{"formula": "Ga-on-As substitution close to the Al₂O₃/In₀.₅Ga₀.₅As(001) interface, In₀.₅Ga₀.₅As cation-terminated", "case": "at a depth of 4.7 Å in In₀.₅Ga₀.₅As from interface 2 with Al₂O₃, bottom In₀.₅Ga₀.₅As(001) face with cation termination, site with bonds to 2 Ga and 2 In", "xc": "HSE06", "remark": "one site in one model; this method missed its lab check", "isotropic HFCC (69Ga) of the atom with the largest spin population, charge state +1 [MHz]": -27.8}
{"formula": "N vacancy with added F near the interface of SiO₂ on the polar faces of GaN", "case": "SiO₂/GaN interface 1, gallium-polar (0001) orientation of the GaN, 3.9 Å into the GaN", "xc": "HSE06", "remark": "one site in one model; this method missed its lab check", "isotropic HFCC (69Ga) of the atom with the largest spin population, charge state +1 [MHz]": 1749.3}
{"formula": "N vacancy with added F near the interface of Si₃N₄ on the polar faces of GaN", "case": "Si₃N₄/GaN interface 1, gallium-polar (0001) orientation of the GaN, 3.9 Å into the GaN", "xc": "HSE06", "remark": "one site in one model; this method missed its lab check", "isotropic HFCC (69Ga) of the atom with the largest spin population, charge state +1 [MHz]": 2086.6}
{"formula": "N vacancy near the interface of pseudomorphic Al₀.₅Ga₀.₅N on GaN(0001)", "case": "interface 2: N-polar GaN(000-1) against Al₀.₅Ga₀.₅N, site 6.1 Å into GaN with 4 Ga neighbours", "xc": "HSE06", "remark": "one site in one model; this method missed its lab check", "isotropic HFCC (69Ga) of the atom with the largest spin population, charge state +2 [MHz]": 76.8}
{"formula": "N vacancy near the interface of Si₃N₄ on polar Al₀.₂₅Ga₀.₇₅N surfaces", "case": "1.4 Å into the Al₀.₂₅Ga₀.₇₅N from interface 1, the metal face, (0001), of Al₀.₂₅Ga₀.₇₅N against Si₃N₄, site bonded to 4 Ga", "xc": "HSE06", "remark": "one site in one model; this method missed its lab check", "isotropic HFCC (69Ga) of the atom with the largest spin population, charge state 0 [MHz]": 1384.4}